Calculated properties

- Ir–Cl bond scission in IrCl* to give Ir* and Cl* on Si-modified Ir(111) (16.5 Si adatoms per nm²), slab cell with a surface area of 1.03 nm²: rev-vdW-DF2 (remark: the layer has a lower arrangement that the search missed; the saddle has no imaginary mode on a rigid slab; the surface itself rearranges; counts from the reactant's rearranged layer; the top may be too high, as its layer is in a higher form than the reactant's; the layer is metastable) Ir-Cl separation at the saddle point for the dissociating bond 2.45 angstrom, net Bader charge of the adsorbate at the transition state -1.73 e, ZPE correction to the forward barrier -0.01 eV